At the r²SCAN+rVV10 level, YTaF8 (space group P2_1/c) shows a volumetric mass density of 5.69 g cm⁻³, a signed distance to the hull of all other phases (positive above) of -25 meV per atom and a cohesive energy Ec of 5.91 eV atom⁻¹. According to r²SCAN+rVV10, PtSc2S4 (space group C2/c) has a volumetric mass density of 4.90 g cm⁻³, a signed distance to the hull of all other phases (positive above) of 107 meV per atom and a cohesive energy Ec of 5.46 eV atom⁻¹. At the DFT (r2SCAN) level, TiWO5 (space group P-1) shows a volumetric mass density of 5.89 g cm⁻³, a signed distance to the hull of all other phases (positive above) of 19 meV per atom and a cohesive energy Ec of 6.56 eV atom⁻¹. At the r²SCAN+rVV10 level, Bi2RuO5 (space group R-3m) shows a volumetric mass density of 9.73 g cm⁻³, a signed distance to the hull of all other phases (positive above) of 225 meV per atom, a cohesive energy Ec of 4.33 eV atom⁻¹ and a DOS at the Fermi level of 0.07 per eV per atom. At the r²SCAN+rVV10 level, Tm5OsTe4 (space group C2/m) shows a volumetric mass density of 9.32 g cm⁻³, a signed distance to the hull of all other phases (positive above) of 11 meV per atom and a DOS at the Fermi level of 0.60 per eV per atom. According to r²SCAN+rVV10, Se (space group R-3) has a volumetric mass density of 4.82 g cm⁻³ and a cohesive energy Ec of 2.68 eV atom⁻¹. In experiments on it, the density is 4.71 g/cm³ (rhombohedral Se6). In experiments on Se (P3121), the cohesive energy is 2.35 eV per atom (sublimation energy). According to DFT (r2SCAN), NdRu2O5 (space group Pnma) has a volumetric mass density of 7.68 g cm⁻³, a signed distance to the hull of all other phases (positive above) of 35 meV per atom and a DOS at the Fermi level of 0.17 per eV per atom. According to r²SCAN+rVV10, Ag3GaSnO5 (space group C2/m) has a volumetric mass density of 6.89 g cm⁻³, a signed distance to the hull of all other phases (positive above) of 73 meV per atom, a cohesive energy Ec of 4.17 eV atom⁻¹ and a DOS at the Fermi level of 0.05 per eV per atom. According to DFT (r2SCAN), Mo3B (space group P-4m2) has a volumetric mass density of 9.56 g cm⁻³, a signed distance to the hull of all other phases (positive above) of 9 meV per atom, a cohesive energy Ec of 6.02 eV atom⁻¹ and a DOS at the Fermi level of 0.47 per eV per atom. According to DFT (r2SCAN), Pb2OsO4 (space group P4_2/mbc) has a volumetric mass density of 9.42 g cm⁻³, a signed distance to the hull of all other phases (positive above) of 72 meV per atom and a cohesive energy Ec of 4.73 eV atom⁻¹. At the DFT (r2SCAN) level, Mg3W5Ag2 (space group P4/mmm) shows a volumetric mass density of 11.77 g cm⁻³, a signed distance to the hull of all other phases (positive above) of 218 meV per atom, a cohesive energy Ec of 4.94 eV atom⁻¹ and a DOS at the Fermi level of 0.51 per eV per atom. At the DFT (r2SCAN) level, CuFeVO5 (space group Pnnm) shows a volumetric mass density of 3.86 g cm⁻³, a signed distance to the hull of all other phases (positive above) of 8 meV per atom and a cohesive energy Ec of 5.25 eV atom⁻¹. According to DFT (r2SCAN), La2TiAu4O2 (space group P2_1/m) has a volumetric mass density of 11.08 g cm⁻³, a signed distance to the hull of all other phases (positive above) of 59 meV per atom, a cohesive energy Ec of 5.27 eV atom⁻¹ and a DOS at the Fermi level of 0.34 per eV per atom. According to DFT (r2SCAN), La2YRhO6 (space group Pmc2_1) has a volumetric mass density of 6.73 g cm⁻³, a signed distance to the hull of all other phases (positive above) of 31 meV per atom and a cohesive energy Ec of 6.50 eV atom⁻¹. According to r²SCAN+rVV10, La3As4 (space group P21/m) has a volumetric mass density of 6.12 g cm⁻³, a signed distance to the hull of all other phases (positive above) of 77 meV per atom, a cohesive energy Ec of 5.07 eV atom⁻¹ and a DOS at the Fermi level of 0.28 per eV per atom. At the r²SCAN+rVV10 level, Mn5CP2 (space group C2/m) shows a volumetric mass density of 6.37 g cm⁻³, a signed distance to the hull of all other phases (positive above) of 44 meV per atom, a cohesive energy Ec of 4.43 eV atom⁻¹ and a DOS at the Fermi level of 0.07 per eV per atom. According to DFT (PBEsol), Ca6GaGeN2 (space group Fm-3m) has a volumetric mass density of 3.12 g cm⁻³, a signed distance to the hull of all other phases (positive above) of 33 meV per atom and a DOS at the Fermi level of 0.28 per eV per atom. At the DFT (r2SCAN) level, Ni16O31F (space group P3m1) shows a volumetric mass density of 4.90 g cm⁻³ and a cohesive energy Ec of 4.31 eV atom⁻¹. According to r²SCAN+rVV10, SiSe3 (space group Pc) has a volumetric mass density of 3.93 g cm⁻³, a signed distance to the hull of all other phases (positive above) of 30 meV per atom and a cohesive energy Ec of 3.58 eV atom⁻¹. At the r²SCAN+U level, BaNiTiO4 (space group Fmm2) shows a volumetric mass density of 5.99 g cm⁻³ and a signed distance to the hull of all other phases (positive above) of 33 meV per atom. At the r²SCAN+rVV10 level, RuIr2O7 (space group C2/c) shows a volumetric mass density of 9.52 g cm⁻³, a signed distance to the hull of all other phases (positive above) of 47 meV per atom, a cohesive energy Ec of 5.11 eV atom⁻¹ and a DOS at the Fermi level of 0.32 per eV per atom. According to DFT (r2SCAN), Y3Si6N11 (space group P4bm) has a volumetric mass density of 4.12 g cm⁻³, a signed distance to the hull of all other phases (positive above) of -44 meV per atom and a cohesive energy Ec of 6.19 eV atom⁻¹. According to r²SCAN+U+rVV10, Mn2VI6 (space group Pnnm) has a volumetric mass density of 5.18 g cm⁻³ and a signed distance to the hull of all other phases (positive above) of 68 meV per atom. At the DFT (r2SCAN) level, LiCa3Ni2N3 (space group Cccm) shows a volumetric mass density of 3.54 g cm⁻³ and a cohesive energy Ec of 4.26 eV atom⁻¹.